Calculated properties

The (112̄0) facet of Cd₂MgPAs (P3m1, no. 156) (film 4.2 angstroms in thickness) was studied in HSE06@PBE, where its ionization potential equals 5.3 eV.

ordered PbSe₀.₇₅S₀.₂₅ (Pm3̄m, no. 221) was studied in GGA-PBE, where its shear modulus (Hill average) equals 27.06 GPa, its Young's modulus (Hill average) equals 68.25 GPa, its energy of mixing from PbSe and PbS in the Fm-3m structure equals 9.261 meV/atom, its Poisson's ratio (Hill average) equals 0.261, its longitudinal speed of sound in a polycrystal equals 3.287 km/s and its transverse speed of sound in a polycrystal equals 1.868 km/s.

Within GGA-PBE, the (001) surface of rock-salt ScSb (Fm-3m) (11.8 Å film) is found to have a surface energy of 0.5 J/m².

ordered TaAs₀.₅P₀.₅ (Pc, no. 7) was studied in PET-OMAD-S (machine-learned potential), where its volume equals 16 Å³ per atom.